DFT (r2SCAN) gives In2 Pd5 Rh1 (Pbam) a color coordinate L* of 85, a CIELAB a* of -1, a CIELAB b* of 6 and a C*<sub>ab</sub> of 6.
DFT (r2SCAN) predicts that Ag4 Mg5 Zn2 (P-1) has a color coordinate L* of 88, a CIELAB a* of -1, a CIELAB b* of -5 and a C*<sub>ab</sub> of 5.
DFT (r2SCAN) gives La3Pt8Bi (R3m) a color coordinate L* of 78, a CIELAB a* of 0.00, a CIELAB b* of -1 and a C*<sub>ab</sub> of 1.
DFT (r2SCAN) gives Cu2 Sr1 Zn1 (R3m) a color coordinate L* of 84, a CIELAB a* of 4, a CIELAB b* of 10 and a C*<sub>ab</sub> of 10.
DFT (r2SCAN) predicts that Gd2 Ge3 Zn6 (P-62m) has a color coordinate L* of 82, a CIELAB a* of -2, a CIELAB b* of -1 and a C*<sub>ab</sub> of 2.
DFT (r2SCAN) gives Ca5B3N6 (Im-3m) a color coordinate L* of 36, a CIELAB a* of 4, a CIELAB b* of -7 and a C*<sub>ab</sub> of 8.
DFT (r2SCAN) predicts that Al2 Cu2 Ir1 Pd1 Zr2 (P-4m2) has a color coordinate L* of 73, a CIELAB a* of -7, a CIELAB b* of 1 and a C*<sub>ab</sub> of 7.
DFT (r2SCAN) gives Ca2 In4 La1 Sr1 (R-3m) a color coordinate L* of 83, a CIELAB a* of -1, a CIELAB b* of -1 and a C*<sub>ab</sub> of 1.